Computed values

compound, symmetry, system, functional, remark, result
Ga4PBi2Sb, I-42m, +4.5% uniaxial strain along [001], DFT-PBEsol, -, "energy relative to the unstrained cell 9.241 meV/atom; uniaxial stress, positive in tension 2.506 GPa"
rhombohedral ordered InAl₀.₅Ga₀.₅O₃, #146, (0001) in-plane biaxial strain of -2%, PET-MAD-S 1.6 (machine-learned potential), -, "energy relative to the unstrained cell 12.52 meV/atom; mean in-plane stress, positive in tension -9.706 GPa"
trigonal PbGeCSi, #156, (0001) in-plane biaxial strain of -2.4%, DFT-r2SCAN, doubtful: it includes the strain energy of another functional's geometry, energy relative to the unstrained cell 21.00 meV/atom
monoclinic Ni₃Cu₃Sn₂, #6, -2% [100] uniaxial strain, PET-MAD-S 1.6 (machine-learned potential), -, "energy relative to the unstrained cell 1.911 meV/atom; uniaxial stress, positive in tension -2.371 GPa"
alpha-Ti₃AlC₂, -, (0001) in-plane biaxial strain of +0.5%, PET-MAD-S 1.6 (machine-learned potential), -, "energy relative to the unstrained cell 0.710 meV/atom; mean in-plane stress, positive in tension 1.779 GPa"
ZnTe, F-43m, +0.8% biaxial strain in the (001) plane, bond-order (force field), -, "energy relative to the unstrained cell 0.708 meV/atom; mean in-plane stress, positive in tension 0.509 GPa"
tetragonal Sc₄AlGaN₆, #129, (100) in-plane biaxial strain of +0.75%, PET-OMAD-S (machine-learned potential), -, "energy relative to the unstrained cell 1.707 meV/atom; mean in-plane stress, positive in tension 3.508 GPa"
orthorhombic Mg₂CdPb, #25, (100) in-plane biaxial strain of -1%, MACE-MPA-0 (machine-learned potential), -, "energy relative to the unstrained cell 0.503 meV/atom; mean in-plane stress, positive in tension -0.319 GPa"